| formula | space group | theory | average imaginary part of the interband relative permittivity (800–2500 nm) |
|---|---|---|---|
| MgZrTi2N | P4/mmm | r²SCAN | 28 |
| BaIr2GaB | I4mm | r²SCAN | 17 |
| Y3Au4Al4 | Immm | r²SCAN | 28 |
| LaPd6Si6 | Ibam | r²SCAN | 33 |
| NiIr8 | I4/mmm | r²SCAN | 99 |
| Ni2AlSi3 | C2221 | r²SCAN | 22 |
| Mg3Rh4Ga | R-3m | r²SCAN | 18 |
| Pt7GaGe2Bi2 | I4/mmm | r²SCAN | 40 |
| La5Sn2P2 | Cmce | r2SCAN+rVV10 | 21 |
| Ti2NiB2 | P4/mbm | r²SCAN | 30 |
| ScMnB4 | P6/mmm | r²SCAN | 19 |
| Hf2FeAl3 | R-3m | r²SCAN | 32 |